- monoclinic Fe3CoB4 (space group Pm): GGA-PBE lattice parameter a 3.971 Å, b-axis length 2.970 Å, unit-cell parameter c 5.368 Å, lattice parameter β (conventional cell) 90.39 deg
- rhombohedral sodium bismuth sulfide (NaBiS2) (space group R-3m), (11-20) surface plane, 8.0 Å film: LDA conduction band minimum below the vacuum level 3.20 eV
- orthorhombic B3P2N (space group Cmc2_1): HSE06@PBE theoretical energy gap 2.57 eV
- orthorhombic MgCdZn2O4(010) (space group Amm2), 4.0 Å film: PW91 (remark: doubtful: it includes the strain energy of another functional's geometry) surface energy 2.57 J/m²
- Mg3ZnO4 (space group Pm-3m): GGA-PBE (remark: doubtful: it includes the strain energy of another functional's geometry) energy relative to the composition-weighted average of MgO and ZnO in their Fm-3m forms -4.770 meV atom⁻¹
- stishovite (silicon dioxide), (110) surface plane, 14.8 Å film: HSE06@PBE conduction band minimum below the vacuum level 3.26 eV [lab value: SiO2 (amorphous): electron affinity = 0.9 eV (300 K, approximate)]
- orthorhombic WMoO6 (space group Pmn2_1), freestanding sheet, 1 layer: rVV10 cleavage energy Ecl 0.44 J/m²
- trigonal Ga3Al2InN6 (space group P31m): HSE06@PBE theoretical energy gap 3.35 eV
- tetragonal LaAuAl3 (space group I4mm), point defect Pd_Au, 1 in 5: r²SCAN density of states within about 0.4 eV of the Fermi energy 0.298 states/eV per atom
- α-ZrSi (space group Pnma), (100) surface, 10.4 Å film: LDA WF 3.00 eV
- Sn2Se3S, point defect Ga_Sn (next to 6 Se) in a sheet, 1 in 12: GGA-PBE WF 6.09 eV
- rhombohedral CdZn2In2O6 (space group R3m), point defect Au_Zn (site 1 of 2), 1 in 8: GGA-PBE substitution energy 4.04 eV